1. P2Se3 (space group P-3m1): r²SCAN-L (remark: doubtful: the gap is so narrow that the bands may be inverted) electron effective mass 0.10 electron masses
2. Ba4S3Se (space group Pm-3m): SCAN+rVV10 volume 34 Å³ per atom
3. Ta2Mn3Si (space group R-3m): SevenNet-l3i5 (machine-learned potential) volume 13 Å³ per atom
4. Ca3GeF2 (space group Cmcm): PET-MAD-S 1.6 (machine-learned potential) formation energy -2.4 eV per atom
5. Ga2BN2P (space group Imm2), +2% uniaxial strain along [001]: r2SCAN lowest optical phonon at the zone centre (negative if imaginary) 175.8 cm⁻¹, mean lattice thermal conductivity at 300 K 76.00 W/(m K), mean lattice thermal conductivity at 300 K with a single isotope of each element 80.93 W/(m K)
6. Cs2La2ZnCdSe6 (space group Amm2), on the lattice of Cs2La2ZnCdTe6: r2SCAN mean distance to the nearest neighbour 2.901 Å, mean distance from the Se site to its first shell of neighbours 2.769 Å
7. Ba2IrZnO6 (space group Fm-3m), -2% biaxial strain in the (001) plane: LDA (remark: not the ground state) density of states within about 0.2 eV of the Fermi level 0.705 states/eV per atom, spin polarisation near the Fermi level 17.35 %, largest spin moment on one atom 0.800 μB
8. Fe$_3$Ag$_3$O$_4$ (space group R$\bar{3}$m, rhombohedral): PBEsol (remark: not the ground state) volume 14 Å³ per atom